Simulation summary

We ran GGA-PBEsol on the band of the antisymmetric C-H stretch of CH3 bonded to N (the lower in wavenumber of 2 such; 2 modes per cell) at the reacting site before the step (O)2Hf(NEtMe)2* + H2O → (O)2Hf(NEtMe)(OH)* + HNEtMe (earlier: Hf(NEtMe)4 binds at O-H and loses NEtMe as HNEtMe, then the grafted group loses NEtMe as HNEtMe to another O-H) on amorphous SiO₂ with 4.1 OH/nm² (1.5 nm² cell) (remark: not checked against measurements; one small patch, and a learned potential made the glass; rough, from few k-points) and found that its per-cell infrared absorption intensity summed over x and y in the surface plane is 44 km/mol.